DFT results

| Crystal | Space group | Case | Method | Remark | Result |
|---|---|---|---|---|---|
| TiIrCo6 | P4/mmm | - | r²SCAN | doubtful | electronic DOS in a window of about ±0.4 eV centered on the Fermi energy 0.838 states/eV per atom; spin polarization near the Fermi level -57.70 %; maximum atom-resolved spin moment 1.882 μ_B |
| Na2CdSnO4 | P2/m | neutral Sn on the Cd site (Sn_Cd), 32-atom cell, from the pure elements | r2SCAN+D3(BJ) | - | defect formation energy 1.6 eV |
| SnSTe | Imma | (110) face, 8.3 Å film | PBEsol | - | theoretical band-gap energy 0.3 eV |
| CaMgPd | - | slab cut parallel to the (100) plane, about 14 Å thick, with In for the outermost Mg | SG4 | doubtful | electronic DOS in a window of about ±0.2 eV centered on the Fermi energy 0.420 states/eV per atom |